DFT results

crystal	symmetry	method	mean imaginary dielectric constant ε₂ due to interband transitions at wavelengths of 800 to 2500 nm
LaMoPO	P4/nmm	r²SCAN	5.7
RhPtSn₂	Pmc2₁	r²SCAN	31
Ca₈AsP₅	I4̄	r²SCAN	8.9
Ta2Ru3Zn	P4/mmm	r²SCAN	23
ZrTiZnIn	P4mm	r²SCAN	34
YTiGe₄	Amm2	r²SCAN	38
Sc6NiSb2	P-62m	r²SCAN	27
Ti4Ru3Pt	Pmmm	r²SCAN	31
Hf₃Ni₇P₄	C2/m	r²SCAN	31
Ta₄VRu₅	P4/mmm	r²SCAN	33
La₂Rh₂Si	C2/c	r²SCAN	36
Zr₃SnP	Cmcm	r²SCAN	32